Formula; Symmetry; System; Theory; Result
Ag₅F₄Br; I4/m; -; WC; density of states within about 0.2 eV of the Fermi level 0.218 states/eV per atom
Si4CGe3; P-4m2; P substituting for Ge (site 1 of 2), 1 in 12; PBEsol; density of states within about 0.4 eV of the Fermi level 0.155 states/eV per atom
In₇As₅Sb₂; Cm; S dopant on an As site (site 1 of 5), substitution level 1/15; HSE06; calculated gap between filled and empty levels 0.000 eV
LaNi₄Cu; F-43m; Cd dopant on a Cu site, substitution level 1/4; PBEsol; density of states within about 0.4 eV of the Fermi level 1.019 states/eV per atom